Calculated properties

CdSnS2 [#160], +0.75% uniaxial strain parallel to [1-100] by r²SCAN+rVV10 -> hole mass (harmonic mean over directions) 0.506 m_e, energy relative to the unstrained cell 0.112 meV/atom, uniaxial stress, positive in tension 0.248 GPa
Sr2GeMnO6 [#164], external pressure of 3 GPa by DFT-PBEsol (remark: not the ground state) -> hole mass (harmonic mean over directions) 2.708 m_e, largest spin moment on one atom 2.355 μB
ordered GeS0.125Se0.875 [#8], ε_biax = +2.4% in the (001) plane by optB88-vdW (remark: doubtful) -> hole mass (harmonic mean over directions) 0.493 m_e
tetragonal rutile SnO2, external pressure of 8 GPa by PBEsol+D3(BJ) -> hole mass (harmonic mean over directions) 1.357 m_e
ZnSiCl6 [P-3] by AM05 (remark: doubtful) -> hole mass (harmonic mean over directions) 3.637 m_e
La2Y2Lu2O9 [#156], under uniaxial strain of +2.4% in the [0001] direction, other dimensions fixed by DFT-PBE (remark: doubtful) -> hole mass (harmonic mean over directions) 3.294 m_e
Cd2SeTe [Cm] by DFT-PBEsol -> hole mass (harmonic mean over directions) 0.125 m_e
tetragonal CaTiO3 perovskite, -1% uniaxial strain parallel to [110] by DFT-r2SCAN (remark: doubtful) -> hole mass (harmonic mean over directions) 1.862 m_e
ordered Mo0.5W0.5S2 [#187], ε_biax = +0.8% in the (0001) plane by GLLB-SC -> hole mass (harmonic mean over directions) 0.753 m_e
GeBi3SbS7 [#156] by r²SCAN+rVV10 (remark: doubtful) -> hole mass (harmonic mean over directions) 0.658 m_e
LiYO2 [#141], in the unit cell of LiInO2 by TPSS -> hole mass (harmonic mean over directions) 0.769 m_e
ordered W0.5Mo0.5Se2, 2D form, isotropic in-plane strain of +1.6% by GFN1-xTB (tight binding) (remark: doubtful) -> hole mass (harmonic mean over directions) 0.942 m_e
CrAlO2Cl2 [#25], -1.5% uniaxial strain parallel to [010] by rev-vdW-DF2 -> hole mass (harmonic mean over directions) 0.968 m_e, largest spin moment on one atom 2.804 μB, energy relative to the unstrained cell 2.552 meV/atom, uniaxial stress, positive in tension -3.402 GPa
Ga4TeSe3 [P2/m], +1.5% biaxial strain in the (001) plane by PBE+D3(BJ) (remark: doubtful: the gap is so narrow that the bands may be inverted) -> hole mass (harmonic mean over directions) 0.119 m_e
BaSrHfTiO6 [#47] by DFT-r2SCAN (remark: doubtful) -> hole mass (harmonic mean over directions) 1.297 m_e
Sr2TiPbO6 [#123] by DFT-PBEsol (remark: doubtful) -> hole mass (harmonic mean over directions) 0.526 m_e